Simulation summary

A sheet of HfTiSnS6 (R3) (1 layer) was studied in N12-SX, where its electron effective mass equals 0.52 m₀. Within r²SCAN+D3(BJ), monoclinic ZrSnSe$_4$ (P2$_1$/m, No. 11) (remark: doubtful) is found to have an electron effective mass of 0.80 m₀. Within r2SCAN meta-GGA, orthorhombic Cs$_4$H$_3$Br (Pmmm, No. 47) (remark: doubtful) is found to have an electron effective mass of 0.63 m₀. A 2D slab of rhombohedral SiSbSe$_3$ (R-3, No. 148) (1 ML) was studied in r²SCAN+D3(BJ), where its electron effective mass equals 0.18 m₀.